compound  space group  case  theory  remark  acceptor ionization energy (−1/0) [eV]  dε(0/-1)/dP, referenced to the VBM [meV/GPa]  pressure coefficient of the (0/-1) transition level relative to the conduction band, as depth below the CBM [meV/GPa]  experiment
wurtzite GaN  No. 186  mercury replacing gallium (Hg<sub>Ga</sub>), lowest-energy configuration for each charge state  HSE06 hybrid DFT  not checked against measurements  0.75  0  38  GaN (wurtzite, P63mc): defect level above the valence band 0.41 eV (for Hg, acceptor, Ga site, first of two levels)